We ran r²SCAN on GeSi2C3 [Cmc21] and found that its ion-clamped dielectric constant (r²SCAN) is 6.96. When ordered Rb₀.₅K₀.₅HgF₃ [Pmc2₁] is calculated with r²SCAN, the ion-clamped dielectric constant (r²SCAN) is 2.75. We ran r²SCAN on pyrite-type GeN2 [Pa-3] and found that its ion-clamped dielectric constant (r²SCAN) is 6.70. When Rb₂Ti₂O₅ [Cmce] is calculated with r²SCAN, the ion-clamped dielectric constant (r²SCAN) is 2.78. We ran r²SCAN on K2NiF4-type Ca₂SiO₄ and found that its ion-clamped dielectric constant (r²SCAN) is 3.50. When RbNbSe₂ [P6₃/mmc] is calculated with r²SCAN, the ion-clamped dielectric constant (r²SCAN) is 11.67. We ran r²SCAN on InAl₂Sb₃ [Cmc2₁] and found that its ion-clamped dielectric constant (r²SCAN) is 10.98. We ran r²SCAN on Dy₂Hf₂O₇ pyrochlore and found that its ion-clamped dielectric constant (r²SCAN) is 4.23. We ran r²SCAN on LaAgAlTaO₆ [F-43m] and found that its ion-clamped dielectric constant (r²SCAN) is 4.83. We ran r²SCAN on anti-Ruddlesden–Popper Ca₄Bi₂O and found that its ion-clamped dielectric constant (r²SCAN) is 8.68. We ran r²SCAN on ordered K₀.₅Na₀.₅Si [I4₁/acd] and found that its ion-clamped dielectric constant (r²SCAN) is 7.68. We ran r²SCAN on ZnAl₂GeAs₄ [I-42m] and found that its ion-clamped dielectric constant (r²SCAN) is 10.35. When 3R-WS₂ [R3m] is calculated with r²SCAN, the ion-clamped dielectric constant (r²SCAN) is 10.61. In the lab, it shows an electronic permittivity of 19 (3R, in the basal plane, 298 K, derived from reflectance at 0.83 um). When SiN [Pnnm] is calculated with r²SCAN, the ion-clamped dielectric constant (r²SCAN) is 4.83. We ran r²SCAN on Mg₃ZrS₄ [P6₃/mmc] and found that its ion-clamped dielectric constant (r²SCAN) is 8.85. When π-LuBO₃ is calculated with r²SCAN, the ion-clamped dielectric constant (r²SCAN) is 3.39. We ran r²SCAN on NaSbSe₂ [P2₁/c] and found that its ion-clamped dielectric constant (r²SCAN) is 10.54. When CuHgZnBeAlTe5 [C2] is calculated with r²SCAN, the ion-clamped dielectric constant (r²SCAN) is 8.86. When CuTaS3 [Pnma] is calculated with r²SCAN, the ion-clamped dielectric constant (r²SCAN) is 10.51. When LiAl₂TaW₂N₆ [C222₁] is calculated with r²SCAN, the ion-clamped dielectric constant (r²SCAN) is 10.42. We ran r²SCAN on cubic GaN and found that its ion-clamped dielectric constant (r²SCAN) is 5.50. Measurements on it find an electronic permittivity of 5.35 (zinc blende, single crystal, 300 K). We ran r²SCAN on keatite (SiO2) [P43212] and found that its ion-clamped dielectric constant (r²SCAN) is 2.27. Experiment gives SiO2 (amorphous) an electronic permittivity of 2.13. When ordered In₀.₈₇₅Al₀.₁₂₅As [F-43m] is calculated with r²SCAN, the ion-clamped dielectric constant (r²SCAN) is 11.98. When W₃TeS₅ [C2/m] is calculated with r²SCAN, the ion-clamped dielectric constant (r²SCAN) is 11.22. When Rb₂SrHfO₄ [P2/c] is calculated with r²SCAN, the ion-clamped dielectric constant (r²SCAN) is 3.40. When Cs₂CuGaP₂ [P4₂/m] is calculated with r²SCAN, the ion-clamped dielectric constant (r²SCAN) is 6.80. We ran r²SCAN on Sr₃LaH₉ [Pm-3m] and found that its ion-clamped dielectric constant (r²SCAN) is 4.20. When KNaBiS₂ [P-1] is calculated with r²SCAN, the ion-clamped dielectric constant (r²SCAN) is 5.05. We ran r²SCAN on Ti₁₂GeW₂O₃₂ [C2] and found that its ion-clamped dielectric constant (r²SCAN) is 5.71. We ran r²SCAN on ZnAl₄As₄Te [I-4] and found that its ion-clamped dielectric constant (r²SCAN) is 8.54. We ran r²SCAN on LiAcMo₆Se₆S₂ [P-1] and found that its ion-clamped dielectric constant (r²SCAN) is 11.82. We ran r²SCAN on Mg₃TeSe₂ [Cc] and found that its ion-clamped dielectric constant (r²SCAN) is 4.54.